DFT results

O on N's site in a stack of monoclinic HfO2(010) between TiN(001) electrodes with 7.5 more O per nm², 6-fold Ti-coordinated site in the electrode, 4.4 Å from interface 1, 9.4×10¹³ cm⁻² | DFT (r2SCAN) (remark: one site in one model; not checked against measurements) | formation energy at the Fermi energy of the electrode, using O₂ and N₂ molecules as chemical potential references: -2.11 eV
Si on Zr's site in a stack of orthorhombic Hf0.5Zr0.5O2 between TiN(111) electrodes, 2.1 Å from the electrode's outer plane at interface 1, at a site bonded to 6 O, 6.3×10¹³ per cm² | DFT (r2SCAN) (remark: one site in one model; the defect moves or rebonds away from this site; includes another atom's leaving its site; includes a wider rearrangement of the stack; far spins add noise; not checked against measurements) | formation energy E_f with E_F set by the electrode (Si and hcp Zr references): 1.28 eV
H_i in an m-ZrO₂(010) stack between TiN(001) electrodes with 5.5 O/nm² in excess, in monoclinic ZrO₂, 4.5 Å from the outermost electrode plane at interface 1, 9.2×10¹³ cm⁻² | DFT (r2SCAN) (remark: one site in one model; only one void was searched; not checked against measurements) | defect formation energy at the electrode Fermi level, referenced to H₂ molecules: 0.39 eV